## beta-BiF3 (010) surface, 10.8 Å thick
HSE06@PBE results
valence band maximum below the vacuum level: 9.42 eV

## In2GaTe2Se [P3m1, #156], neutral tellurium on the gallium site, 24-atom cell, μ_i = μ_i(pure element)
GGA-PBEsol results
defect formation enthalpy ΔH_f: 0.85 eV

## Ti3Ag (111) surface [Pm-3m, #221], 11.7 Å thick
LDA results
remark: doubtful: it includes the strain energy of another functional's geometry
γ_surf: 2.00 J/m²

## TaNb3P4 [Pm, #6], neutral vacancy on the tantalum sublattice, 32-atom cell, μ_i = μ_i(pure element)
PET-OMat-S (machine-learned potential) results
defect formation enthalpy ΔH_f: 2.21 eV

## rutile-type RhO2
GGA-PBEsol results
average volume per atom: 10.3 A^3/atom

## Al2GaP2As (11-20) surface [P3m1, #156], 5.9 Å thick
SCAN results
valence band maximum below the vacuum level: 5.71 eV

## Ge2STe [Cm], (010) surface, 6.1 Å film
revPBE results
remark: doubtful: it includes the strain energy of another functional's geometry
γ_surf: 0.29 J/m²

## TiPtGe [R3m], neutral Pt-on-Ge antisite, under -0.5% of biaxial strain in the (111) plane, 24-atom cell, from the pure elements
GGA-PBE results
remark: doubtful: it includes the strain energy of another functional's geometry
defect formation enthalpy ΔH_f: 2.27 eV

## GaP, (10-10) film, about 10 Å thick, with Sb for the outermost P
rSCAN results
remark: doubtful
average DOS within approximately ±0.2 eV of the Fermi level: 0.079 states/eV per atom

## Ga2Al3Sb5 [Cm], (010) surface, 8.8 Å film
GGA-PBE results
electron affinity (EA): 3.98 eV

## Ga2AlP2As [P3m1, #156], neutral gallium self-interstitial, 24-atom cell, μ_i = μ_i(pure element)
PBEsol+D3 results
remark: doubtful: it includes the strain energy of another functional's geometry
defect formation enthalpy ΔH_f: 2.58 eV

## L11 PtCu, neutral vacancy on the copper sublattice, 32-site supercell, μ_Cu at the Cu-rich limit
GGA-PBEsol results
defect formation enthalpy ΔH_f: 1.32 eV

## Ta3TiSi8 [C222, #21], arsenic incorporated on the silicon sublattice (next to 5 Si, 3 Ta and 2 Ti), with 6.25% arsenic
r²SCAN results
average DOS within approximately ±0.4 eV of the Fermi level: 0.273 states/eV per atom

## Na2ReI6 [R-3], sheet, 1 layer
PBE0@PBE results
theoretical band-gap energy: 3.23 eV

## Cs3K2Cl5 [P4/mmm], (110) surface, 8.6 Å film
BLYP results
electron affinity (EA): 0.31 eV

## TiVO4 (010) surface [Cmmm, #65], 13.0 Å thick
GGA-PBEsol results
mean NN distance: 1.863 Å
film thickness t from the outermost nuclear positions: 12.32 Å
minimum nearest-neighbour distance: 1.774 Å